Simulation summary

crystal	symmetry	system	functional	remark	result
an O vacancy with added N near the interface of amorphous HfO2 on amorphous InGaZn4O7	-	1.8 Å into the amorphous InGaZn4O7 from interface 1	HISS	one site in one model; the glass itself may hold the carrier; includes a wider rearrangement of the stack; the same calculation in HSE06 missed its lab check	E(+3/-1) − EV, with EV of amorphous InGaZn4O7 2.77 eV
amorphous InGaZnO4 (cooled at 270 K/ps)	-	96 O atoms, defect-free, quenched sample 5	HSE06 on r2SCAN geometries	such values missed their lab check; a learned potential made the glass	all-site mean magnitude of C_Q (e²qQ/h) for ¹⁷O 3.71 MHz; magnitude of the ¹⁷O quadrupole coupling constant C_Q averaged over the 51 atoms with 3 metal nearest neighbors 4.85 MHz; magnitude of the ¹⁷O quadrupole coupling constant C_Q averaged over the 44 atoms with 4 metal nearest neighbors 2.37 MHz
α-quartz SiO2	P3221	C on O's site next to interstitial H, charge 0, spin 1/2, about C1 symmetry, nucleus: O with 2 Si at 1.60 to 1.62 Å, 2.75 Å from the atom with the most spin	DD-PBE0 on HSE06 geometries	-	¹⁷O Fermi contact term -11.2 MHz; oxygen-17 anisotropic hyperfine constant b, defined by A∥ = a + 2b -2.91 MHz; CQ(¹⁷O) -5.14 MHz; Voronoi atomic spin population ρ 0.017 electrons
amorphous Al2O3 surface bearing 7.2 OH groups per nm²	-	pentakis(dimethylamido)tantalum adsorbed, 1.11 nm² surface unit cell, gas-phase pressure of 10 Pa	transition-state theory on rev-vdW-DF2//r2SCAN+rVV10	not checked against measurements; crowded by its periodic images; includes a rearrangement of the surface; one patch of a glass that a learned potential made; the slab has a lower form	base-10 logarithm of the equilibrium fractional coverage of the intact adsorbate at 250 °C, without reactions -6.8
H-elimination step cyclo[C(CH2CH3)CH2CH2CH2CHCH]* → cyclo[C(CH2CH3)CH2CH2CHCHCH]* + H* on an Mo(110) slab	-	-	rev-vdW-DF2	this method missed its lab check	forward activation barrier from the adsorbed reactant 0.23 eV
a-SiOCN containing 11 at.% H (Si40O40N18C10H14 cell)	-	reaction Si-N + HCl → Si-Cl + H-N of one molecule with one Si-N bond, attack on Si bonded to 3 O and 1 N at one representative 1.74 Å bond, leaving N bonded to 1 H and 2 Si, its other bonds at 107° and 139° to the attacked one	rev-vdW-DF2 on r2SCAN+rVV10 geometries	barely checked against measurements; the glass is a bond-switching model; probably about 0.2 eV too low, to judge by coupled cluster on molecules; the attacked bond doesn't fully break	relative TS energy ΔETS (w.r.t. the gas-phase reactant and guest-free glass) 1.45 eV; reaction barrier measured from the molecule's most stable state beside the bond 1.93 eV
the gas-phase dissociative ionization e⁻ + Mo(CO)2(CNMe) → Mo(CO)2 + CNMe⁺ + 2 e⁻	-	CNMe: methyl isocyanide	B2GP-PLYP-D3(BJ)//ωB97X-D3(BJ)	not checked against measurements; a ground state's spin is unsure	thermochemical onset at 0 K 14.02 eV
free-standing graphene with a divacancy	-	in a periodic sheet of 70 atoms	r2SCAN+rVV10	-	net magnetic moment 0.00 μB; radius of the widest straight channel through the sheet (to the nuclei) 1.77 Å; out-of-plane buckling 0.00 Å; largest displacement of an atom as the defect relaxes 0.34 Å
zinc blende Ge0.5Si0.5	-	Mn replacing Ge (MnGe)	r²SCAN	-	local magnetic moment on the Mn atom in charge state -1, within its PAW sphere 3.60 μB; local magnetic moment on the Mn atom in charge state -2, within its PAW sphere 3.79 μB
InGaZnO4 (R3m) with Si on 4% of the In sites (4.9×10²⁰ cm⁻³)	-	crystal with Ga and Zn in separate layers, periodic array of neutral dopants, at the undoped r2SCAN lattice, no spin-orbit coupling	r²SCAN	not checked against measurements	free-electron count per dopant 1
an O vacancy near the interface of amorphous Al2O3 on amorphous In3GaZn2O8	-	6.8 Å into the amorphous In3GaZn2O8 from interface 1, at a site bonded to 1 Ga + 1 In + 2 Zn	HISS	one site in one model; a metastable level in HSE06; the glass itself may hold the carrier; includes a wider rearrangement of the stack; not converged with the cell's size; the same calculation in HSE06 missed its lab check	E(+1/0) − EV, with EV of amorphous In3GaZn2O8 2.53 eV
amorphous HfO2 surface bearing 6.7 OH groups per nm²	-	reaction [C4H9S]* + Ru(tmm)(CO)3 → [C4H9S]Ru(tmm)(CO)2* + CO (Ru(tmm)(CO)3 = tricarbonyl(trimethylenemethane)ruthenium) at a full inhibitor layer of butanethiol (bound by BuSH + OH* → C4H9S* + H2O; 3.3 per nm²), 1.19 nm² surface unit cell, gas-phase pressure of 10 Pa	transition-state theory on rev-vdW-DF2//r2SCAN+rVV10	not checked against measurements; an unconfirmed saddle; one patch of a glass that a learned potential made; with estimated vibrations	Arrhenius activation energy referenced to the adsorbed state at 250 °C 1.64 eV; log10 of the forward rate constant from the adsorbed state (s⁻¹) at 250 °C -2.1; log10 of the reverse rate constant in s⁻¹ at 250 °C 6.5; log10 γ (γ = reaction probability per collision) at 250 °C -15.4
thermal ALD of Al3Sc on Al/Sc-terminated Al3Sc(111) from ScCp3, then Al(CH3)2Cl, then H2	-	doses: 10 Pa for 2 s then 100 Pa for 10 s then 100 Pa for 10 s, with 5 s purges	a mean-field microkinetic model on rev-vdW-DF2 (worse than guessing on published processes)	this model missed its lab check; the precursor already loosens a ligand as it lands; the model has no sink for the precursor's carbon, so any that stays limits growth; saturation is unsure, as dense layers rebuild the surface; the cycles deposit an excess of the co-reactant's metal, off the film's composition, with solid C favoured; the co-reactant alone keeps depositing its own metal	net Al GPC at 400 °C 38 atoms/nm²; net Sc GPC at 400 °C 0.58 atoms/nm²
Si(100)-(2×1), with one F on each dimer atom	-	etch step (*Ge)2SiF2 + HF(g) → (*Ge)SiF3 + *GeH (HF breaking the Si-Ge back bond; once the site has reacted with 1 F2; Ge in place of three of the site's Si neighbours), 1.18 nm² cell	r2SCAN+rVV10	-	d(Si–F) of the new bond in the product 1.59 Å; d(Ge–H) of the new bond in the product 1.53 Å
aqueous [MoO3(O2)]²⁻	-	roughly trigonal bipyramidal, singlet, ligand bound by 2 O; ligand, in any protonation state: peroxide	ωB97M-V/SMD//B3LYP-D4 with 12 explicit outer waters	-	net IAO charge on the outer-sphere waters -0.50 e
amorphous TiO2 surface bearing 4.1 OH groups per nm²	-	dimethylbis(methylcyclopentadienyl)hafnium adsorbed, A = 1.46 nm² per cell	r2SCAN+rVV10	one patch of a glass that a learned potential made	shift in the slab cell's dipole moment caused by adsorption (positive end towards vacuum counted as positive) 0.19 e Å; zero-point correction to the adsorption energy, ΔE_ZPE 0.04 eV; entropy change on adsorption (harmonic approximation, 250 °C, 1 bar) -198 J/(mol K)